First-principles data

crystal, symmetry, functional, remark, result
"Fm-3m Cu(100) on Pcca BiGaO3(001), fit 3", -, r2SCAN+rVV10 with HSE06 band edges, this method failed a lab check: a barrier's change between two metals on one substrate, barrier height ΦBn 0.535 eV; barrier height ΦBp 2.41 eV
"interface of AlGaN (Al fraction 0.6875) with AlGaN (Al fraction 0.5625), strained to AlN (0001)", -, HSE06 with spin–orbit coupling, -, conduction band discontinuity ΔEc (positive if higher in Al0.5625Ga0.4375N) -0.189 eV; calculated band gap of Al0.6875Ga0.3125N 4.80 eV; calculated band gap of Al0.5625Ga0.4375N 4.54 eV
InGaN2(010) [Pmc21] [wurtzite (10-10)] grown on Ho2O3(100) [Ia-3], -, r2SCAN+rVV10 with HSE06 band edges, 4f levels left out, valence band discontinuity ΔEv (positive if higher in InGaN2) 0.935 eV; conduction band discontinuity ΔEc (positive if higher in InGaN2) -3.01 eV
"Cd(0001) [P63/mmc]/RbLaSe2(10-14) [R-3m], lattice match 2", -, r2SCAN+rVV10, this method failed a lab check: work of separation, ideal work of separation 0.526 J m⁻²
TiN(100) [Fm-3m]/RbLaS2(10-14) [R-3m], -, r2SCAN+rVV10 with HSE06 band edges, this method failed a lab check: a barrier's change between two metals on one substrate, barrier height ΦBn 0.659 eV; barrier height ΦBp 2.77 eV
a-Al2O3 covered by Zn3Ta, -, r2SCAN meta-GGA, a learned potential made the glass; this method failed a lab check: effective work function on HfO₂, effective work function 3.87 eV
intermetallic Li2ThPt2, "R-3m, No. 166", r2SCAN meta-GGA, -, heat of formation -0.90 eV per atom
P63/mcm Ti5Si3(10-10) on Fm-3m VN(100), -, r2SCAN+rVV10, -, ideal work of separation 3.69 J m⁻²; shortest nearest-neighbor distance across the interface 1.94 Å; contact potential difference V_CPD -0.0730 eV
Pr2O2S(0001) [P-3m1]/Al2O3(0001) [R-3c], -, r2SCAN+rVV10, -, ideal work of separation 1.80 J m⁻²; shortest nearest-neighbor distance across the interface 1.78 Å; dipole potential step across the interface -0.754 eV
a-HfO2 covered by TaSi, -, r2SCAN with HSE06 band edges, a learned potential made the glass; doubtful, barrier height ΦBp 3.86 eV
"CsPbBr3(110) [Pm-3m] grown on ScAlN2(110) [Pmc21] [wurtzite (10-10)], lattice match 2", -, r2SCAN+rVV10 with HSE06 band edges, -, valence band discontinuity ΔEv (positive if higher in CsPbBr3) 1.45 eV; conduction band discontinuity ΔEc (positive if higher in CsPbBr3) -1.74 eV
interface between TiN and InGaP2(110), -, r2SCAN with HSE06 band edges, this method failed a lab check: a barrier's change between two contacts on one III–V crystal; this method failed a lab check: a barrier's change between two nitrides or other such compounds on Si or Ge, barrier height ΦBn 0.605 eV; barrier height ΦBp 1.13 eV
Fd-3m SrPd2(111) on R-3c Al2O3(0001), -, r2SCAN+rVV10 with HSE06 band edges, this method failed a lab check: a barrier's change between two metals on one substrate, barrier height ΦBn 3.07 eV; barrier height ΦBp 5.13 eV
Fe5CoGa2, Pbam, r2SCAN meta-GGA, -, magnetic moment per atom 1.78 Bohr magnetons per atom
interface between WSi2 and CdSe(0001), -, r2SCAN meta-GGA, -, interfacial energy γ 1.90 J m⁻²
Pnma GeS(100) on Pbcn AlTaO4(001), -, r2SCAN+rVV10 with HSE06 band edges, -, valence band discontinuity ΔEv (positive if higher in GeS) 3.83 eV; conduction band discontinuity ΔEc (positive if higher in GeS) 0.537 eV